Computed values

amorphous SiO2 with 4.1 OH per nm², reaction O-H* + HfCp2Cl2 → O-Hf(C5H5)Cl2* + CpH (HfCp2Cl2 = dichlorobis(cyclopentadienyl)hafnium) at a full inhibitor layer of acetic acid (bound by AcOH + OH* → C2H3O2* + H2O; 3.4 per nm²), 1.45 nm² cell, gas at 10 Pa by transition-state theory on rev-vdW-DF2//r2SCAN+rVV10 (remark: not checked against measurements; a spectator ligand has slipped on or left its metal; one patch of a glass that a learned potential made; the slab has a lower form; with estimated vibrations) → decadic logarithm of the rate coefficient in s⁻¹ for reaction out of the adsorbed state at 250 °C -21.1